DFT results

We ran r2SCAN + a wind-force scattering model on a single Ni self-diffusion hop by the vacancy mechanism in Ni₂Si (space group Pnma, no. 62) (diffusion step of 2.61 Å between Ni sites, from 4c (closest atom Si, 2.32 Å away) to 4c (closest atom Si, 2.29 Å away), displacement 0.37, 0, 0.27 in lattice coordinates) (remark: this method missed its lab check; its sign is often wrong in transition metals) and found that its wind effective charge–resistivity product K for current along the hop direction (negative if the atom is pushed with the electrons) is -78 μΩ·cm, its electron-wind coefficient K = Z*_wind ρ for current along a (negative for a push along the electron flow) is -64 μΩ·cm and its wind-force parameter K = Z*w ρ for c-axis current (negative when the electron wind pushes the atom along the electron flow) is -92 μΩ·cm.
When an O atom (neighbours Ga at 1.86 Å (which has 3 O), Zn at 2.01 Å (4 O), Zn at 2.02 Å (4 O), Zn at 2.05 Å (4 O); 3.18 Å from the defect) at an O vacancy (charge +1; the missing O was bonded to 3 Ga; nearest metals Ga at 1.6 Å, Ga at 1.9 Å, Ga at 2.4 Å, Zn at 3.5 Å and Zn at 3.7 Å) in amorphous ternary oxide containing gallium and zinc in a mole ratio of 1 to 2 is calculated with DFT (r2SCAN) (remark: not checked against measurements; a learned potential made the glass; this form is never the stable one in HSE06), the isotropic hyperfine interaction constant of the ¹⁷O nucleus is -44.9 MHz, the smallest-magnitude ¹⁷O A-tensor principal component is -28.4 MHz, the ¹⁷O hyperfine tensor eigenvalue of second-largest magnitude is -28.7 MHz and the largest-magnitude ¹⁷O A-tensor principal component is -77.7 MHz.
When an O atom (of a hydroxyl; neighbours Ga at 1.84 Å (which has 5 O), Zn at 1.95 Å (4 O); H at 0.962 Å; 0.96 Å from the defect) at interstitial H (charge -1; as a hydroxyl; nearest metals Ga at 2.4 Å, Zn at 2.5 Å, Ga at 2.7 Å, In at 2.9 Å and Zn at 3.0 Å) in a-InGaZnO₄ (low density, 5.53 g/cc) is calculated with LAK on r2SCAN geometries (remark: such values missed their lab check; a learned potential made the glass; metals trap two of the electrons, and in HSE06 such forms are almost never as stable as charge +1; includes a lasting rearrangement of the glass; the sign means little, as η is near 1), the C_Q (e²qQ/h) of ¹⁷O is -7.09 MHz and the electric field gradient asymmetry parameter is 0.75.
We ran optB88-vdW//rev-vdW-DF2 on the reaction Si(CH3)3(N(C(CH3)(NCH3))(CH3))* → Si(CH3)2(N(C(CH3)(NCH3))(CH3))* + CH3* on Ir(111) (remark: not checked against measurements) and found that its ΔE of reaction with adsorbates at infinite separation is -1.11 eV.